First-principles data

| Crystal | System | Functional | Remark | Result |
|---|---|---|---|---|
| the reaction H2* → 2 H* on Mo(110) precovered with 5.3 Cl per nm² | 1.12 nm² cell | r2SCAN+rVV10//rev-vdW-DF2 | the same calculation in rev-vdW-DF2 missed its lab check on clean surfaces' barriers | forward barrier Ea,fwd, referenced to the adsorbed reactant 0.03 eV; Ea,rev (from separately adsorbed products) 1.15 eV; ETS relative to the gas-phase reactant -0.21 eV; change in apparent activation energy relative to the clean surface, both measured from the gas phase 0.24 eV |
| reaction Si(CH3)(OCH(CH2N(CH3)2)(CH3))* → dmap* + SiCH3* on Cu(111) | dmap: 1-dimethylamino-2-propoxide | r2SCAN+rVV10//rev-vdW-DF2 | the same calculation in rev-vdW-DF2 missed its lab check | forward barrier Ea,fwd, referenced to the adsorbed reactant 1.21 eV |
| formation of NH2NH* and H* from N2H4* on the Ru(0001) slab with Cp preadsorbed at a surface density of 1.9 nm⁻² | 1.59 nm² cell | optB88-vdW//rev-vdW-DF2 | the same calculation in rev-vdW-DF2 missed its lab check on clean surfaces' barriers | forward barrier Ea,fwd, referenced to the adsorbed reactant 0.85 eV; Ea,rev (from separately adsorbed products) 1.63 eV |
| the reaction SiH3Cl* → SiH2Cl* + H* on Si-terminated NbSi2(10-12) | - | rev-vdW-DF2 | this method missed its lab check | forward barrier Ea,fwd, referenced to the adsorbed reactant 0.02 eV; ETS relative to the gas-phase reactant -0.98 eV |
| splitting of surface-bound OH into adsorbed hydrogen and oxygen atoms on Ir(111) | - | rev-vdW-DF2 | this method missed its lab check | forward barrier Ea,fwd, referenced to the adsorbed reactant 0.92 eV |
| reaction Mo(N(CH3)2)* → Mo(CH3NCH2)* + H* on Si-terminated Mo5Si3(110) | - | RPBE//rev-vdW-DF2 | the barrier may be too low, as DFT didn't follow the whole path | forward barrier Ea,fwd, referenced to the adsorbed reactant 0.92 eV |
| SiIN(CH3)2(a) → SiN(CH3)2(a) + I(a) on the Si-terminated (112) face of the tetragonal polymorph of WSi2 | - | rev-vdW-DF2 | this method missed its lab check | forward barrier Ea,fwd, referenced to the adsorbed reactant 0.09 eV |
| Si2Cl6* -> SiCl2SiCl3* + Cl* on IrSi(011) with Si termination, in the b < a < c setting | - | optB88-vdW//rev-vdW-DF2 | the same calculation in rev-vdW-DF2 missed its lab check | forward barrier Ea,fwd, referenced to the adsorbed reactant 0.72 eV; ETS relative to the gas-phase reactant 0.00 eV |
| the reaction SiClF2* → SiClF* + F* on Si-terminated hexagonal MoSi2(10-11) | - | rev-vdW-DF2 | this method missed its lab check | forward barrier Ea,fwd, referenced to the adsorbed reactant 0.06 eV |
| surface reaction SiHF2* → SiF2* + H* on the Si-terminated MnP-type RhSi(011) surface (axes b < a < c) | - | RPBE//rev-vdW-DF2 | - | forward barrier Ea,fwd, referenced to the adsorbed reactant 0.26 eV |
| reaction SiN(C(CH3)(NCH(CH3)2))(CH(CH3)2)* → iPr-amd* + Si* on Co(0001) | iPr-amd: N,N'-diisopropylacetamidinate | r2SCAN+rVV10//rev-vdW-DF2 | the same calculation in rev-vdW-DF2 missed its lab check; its magnetic state may differ from rev-vdW-DF2's; the barrier may be far too high, as the path may not begin at the reactant's lowest pose | forward barrier Ea,fwd, referenced to the adsorbed reactant 0.82 eV |
| decomposition of chemisorbed or physisorbed SiF3I to surface-bound SiF2I and F on Co/Si-terminated CoSi(100) | - | r2SCAN+rVV10//rev-vdW-DF2 | the same calculation in rev-vdW-DF2 missed its lab check; the path may rise further; only an estimate, as no saddle converged; the slab's lower magnetic state isn't used | forward barrier Ea,fwd, referenced to the adsorbed reactant 0.70 eV; ETS relative to the gas-phase reactant -0.14 eV |
| SiClOCH(CH3)2(a) → CH3CH(CH3)O(a) + SiCl(a) on the Si-terminated (111) surface of TiSi2 with the C54 structure | - | rev-vdW-DF2 | this method missed its lab check | forward barrier Ea,fwd, referenced to the adsorbed reactant 0.63 eV |
| Ir(cyclo[CCHCHCHCH])* → Ir* + cyclo[CCHCHCHCH]* on Al/Ir-terminated IrAl(110) | - | r2SCAN+rVV10//rev-vdW-DF2 | the same calculation in rev-vdW-DF2 missed its lab check | forward barrier Ea,fwd, referenced to the adsorbed reactant 1.52 eV |
| dissociation step *C2H5 → *CH3 + *CH2 on the (111) facet of Al3Sc terminated by both Al and Sc | - | RPBE//rev-vdW-DF2 | - | forward barrier Ea,fwd, referenced to the adsorbed reactant 1.81 eV |
| reaction Al(EtCp)(CH3)* → Al(EtCp)* + CH3* on Al/Co-terminated CoAl(110) | - | r2SCAN+rVV10//rev-vdW-DF2 | the same calculation in rev-vdW-DF2 missed its lab check; a much lower path may exist; the slab's lower magnetic state isn't used | forward barrier Ea,fwd, referenced to the adsorbed reactant 1.53 eV |
| reaction Al(N(CH3)2)(acac)* → Al(acac)* + N(CH3)2* on Al-terminated θ-CuAl2(001) | acac: acetylacetonate | rev-vdW-DF2 | this method missed its lab check | forward barrier Ea,fwd, referenced to the adsorbed reactant 1.11 eV |
| dissociation step *CH3NCH → *CH3N + *CH on the (110) facet of NiAl terminated by both Al and Ni | - | r2SCAN+rVV10//rev-vdW-DF2 | the same calculation in rev-vdW-DF2 missed its lab check | forward barrier Ea,fwd, referenced to the adsorbed reactant 1.08 eV |
| reaction P2* → 2 P* on Ru/Si-terminated CsCl-type RuSi(110) | - | RPBE//rev-vdW-DF2 | - | forward barrier Ea,fwd, referenced to the adsorbed reactant 0.51 eV |
| the reaction cyclo[CH(SiH2)CHCHCHCH]* → (Cp)* + SiH2* on Si-terminated NiSi2(111) | - | optB88-vdW//rev-vdW-DF2 | the same calculation in rev-vdW-DF2 missed its lab check | forward barrier Ea,fwd, referenced to the adsorbed reactant 1.25 eV |
| H atom transfer from adsorbed CH3C to the Si-terminated Mo3Si(110) surface, leaving CH2C* | - | RPBE//rev-vdW-DF2 | - | forward barrier Ea,fwd, referenced to the adsorbed reactant 0.70 eV |
| reaction Ti(N(CH3)2)2* → Ti(N(CH3)2)* + N(CH3)2* on Si-terminated TiSi(210) (axes b < c < a) | - | optB88-vdW//rev-vdW-DF2 | the same calculation in rev-vdW-DF2 missed its lab check; the saddle has no imaginary mode on a rigid slab | forward barrier Ea,fwd, referenced to the adsorbed reactant 1.01 eV |
| reaction Ti(N(CH3)2)N* → TiN* + N(CH3)2* on N/Ti-terminated TiN(100) | - | r2SCAN+rVV10//rev-vdW-DF2 | the same calculation in rev-vdW-DF2 missed its lab check | forward barrier Ea,fwd, referenced to the adsorbed reactant 2.03 eV |
| reaction Al(CH3)(Cp)* → Al(CH3)* + (Cp)* on Al-terminated Al3Ti(110) | - | r2SCAN+rVV10//rev-vdW-DF2 | the same calculation in rev-vdW-DF2 missed its lab check | forward barrier Ea,fwd, referenced to the adsorbed reactant 0.26 eV |
| elementary step MoO(H2O)(NH)* → MoO(NH)* + H2O* on the Mo/N termination of β-Mo2N(001) | - | RPBE//rev-vdW-DF2 | - | forward barrier Ea,fwd, referenced to the adsorbed reactant 0.45 eV |
| the reaction BH2OC(CH3)(CHC(CH3)(O))* → acac* + BH2* on Rh(111) | acac: acetylacetonate | r2SCAN+rVV10//rev-vdW-DF2 | the same calculation in rev-vdW-DF2 missed its lab check; the slab's lower magnetic state isn't used | forward barrier Ea,fwd, referenced to the adsorbed reactant 0.59 eV; ETS relative to the gas-phase reactant -1.86 eV |
| the reaction Hf(N(CH3)2)2(NH2)* → Hf(N(CH3)2)(NH2)* + N(CH3)2* on Hf/N-terminated HfN(100) | - | optB88-vdW//rev-vdW-DF2 | the same calculation in rev-vdW-DF2 missed its lab check; the program warned about an electronic state | forward barrier Ea,fwd, referenced to the adsorbed reactant 0.76 eV |
| the reaction CH2C(O)CHC(CH2)O* → CH2CCHC(CH2)O* + O* on Si-terminated PtSi(011) (axes b < a < c) | - | RPBE//rev-vdW-DF2 | the barrier may be too low, as DFT didn't follow the whole path | forward barrier Ea,fwd, referenced to the adsorbed reactant 1.11 eV |
| the reaction COH* → CO* + H* on Al/Rh-terminated RhAl(110) | - | rev-vdW-DF2 | this method missed its lab check | forward barrier Ea,fwd, referenced to the adsorbed reactant 0.82 eV |
| SiIN(CH3)2(ads) → N(CH3)2(ads) + SiI(ads) on TaSi2(10-12) with Si termination | - | rev-vdW-DF2 | this method missed its lab check | forward barrier Ea,fwd, referenced to the adsorbed reactant 0.46 eV |
| decomposition of chemisorbed or physisorbed NH2 to surface-bound NH and H on Co/Si-terminated CoSi2(110) | - | r2SCAN+rVV10//rev-vdW-DF2 | the same calculation in rev-vdW-DF2 missed its lab check | forward barrier Ea,fwd, referenced to the adsorbed reactant 1.23 eV |
| the reaction CH3CH* → CH3* + CH* on N-terminated ε-TaN(10-11) | - | RPBE//rev-vdW-DF2 | - | forward barrier Ea,fwd, referenced to the adsorbed reactant 0.59 eV |